amorphous oxide of In and Ga in the atomic ratio 1:1, O atom (bonded to 3 Ga; 2.71 Å from the defect) at an O vacancy with one H 3.2 Å away (charge -1; as H on metal; the missing O was bonded to 1 In and 2 Ga; the metals nearest to the vacant site are In at 1.7 Å, Ga at 1.7 Å, Ga at 2.2 Å, Ga at 2.6 Å and Ga at 3.5 Å) by LAK on r²SCAN geometries (remark: such values missed their lab check; a learned potential made the glass; metals trap two of the electrons, and in HSE06 such forms are almost never as stable as charge +1; includes a lasting rearrangement of the glass) -> C_Q (e²qQ/h) of ¹⁷O 5.24 MHz
amorphous Ga-Zn oxide (Ga:Zn = 2:1), O atom (bonded to 1 Ga and 2 Zn; 3.88 Å from the defect) at an O vacancy holding one H (charge -1; as H on metal; the missing O was bonded to 2 Ga and 1 Zn; nearest metals Ga at 1.8 Å, Ga at 1.9 Å, Ga at 3.1 Å, Ga at 3.1 Å and Zn at 3.3 Å) by HSE06 on r²SCAN geometries (remark: such values missed their lab check; a learned potential made the glass; metals trap two of the electrons) -> C_Q (e²qQ/h) of ¹⁷O 4.45 MHz
amorphous In-Zn oxide (In:Zn = 2:1), O atom (bonded to 3 In and 1 Zn at 2.11 to 2.26 Å), defect-free, quenched sample 7 by HSE06 on r²SCAN geometries (remark: such values missed their lab check; a learned potential made the glass) -> C_Q (e²qQ/h) of ¹⁷O 2.85 MHz
am-Ga2O3, O atom (bonded to 3 Ga; 2.65 Å from the defect) at an O vacancy holding one H (charge -1; as H on metal; the missing O was bonded to 3 Ga; nearest metals Ga at 2.0 Å, Ga at 2.0 Å, Ga at 2.6 Å, Ga at 2.7 Å and Ga at 3.0 Å) by HSE06 on r²SCAN geometries (remark: such values missed their lab check; a learned potential made the glass; metals trap two of the electrons) -> C_Q (e²qQ/h) of ¹⁷O 4.64 MHz
amorphous indium gallium zinc oxide with an atomic ratio of In:Ga:Zn = 5:1:6, O atom (bonded to 4 Zn; 3.15 Å from the defect) at an O vacancy with one H 2.7 Å away (charge -1; as H on metal; the missing O was bonded to 1 In, 1 Ga and 1 Zn; the metals nearest to the vacant site are Ga at 1.6 Å, Zn at 1.7 Å, In at 2.3 Å, Zn at 3.2 Å and Zn at 3.7 Å) by DFT-r2SCAN (remark: such values missed their lab check; a learned potential made the glass; it may ionize in a larger cell; metals trap two of the electrons, and in HSE06 such forms are almost never as stable as charge +1) -> C_Q (e²qQ/h) of ¹⁷O -2.74 MHz, electric field gradient asymmetry parameter 0.78
amorphous indium gallium zinc oxide with an atomic ratio of In:Ga:Zn = 1:4:1, O atom (bonded to 2 In and 2 Ga at 1.87 to 2.33 Å), melt-quench model no. 5, without defects by HSE06 on r²SCAN geometries (remark: such values missed their lab check; a learned potential made the glass) -> C_Q (e²qQ/h) of ¹⁷O -2.82 MHz
amorphous oxide of Ga and Zn in the atomic ratio 1:5, O atom (bonded to 4 Zn; 3.75 Å from the defect) at interstitial H (charge -1; as a hydroxyl; nearest metals Ga at 2.4 Å, Zn at 2.4 Å, Zn at 2.8 Å, Zn at 3.0 Å and Zn at 3.1 Å) by HSE06 on r²SCAN geometries (remark: such values missed their lab check; a learned potential made the glass; metals trap two of the electrons, and in HSE06 such forms are almost never as stable as charge +1; includes a lasting rearrangement of the glass) -> C_Q (e²qQ/h) of ¹⁷O 1.51 MHz
amorphous indium gallium zinc oxide with an atomic ratio of In:Ga:Zn = 2:1:3, O atom (bonded to 2 Ga and 2 Zn at 1.84 to 2.14 Å), melt-quench model no. 7, without defects by DFT-r2SCAN (remark: such values missed their lab check; a learned potential made the glass; the sign means little, as η is near 1) -> C_Q (e²qQ/h) of ¹⁷O -2.73 MHz, electric field gradient asymmetry parameter 0.93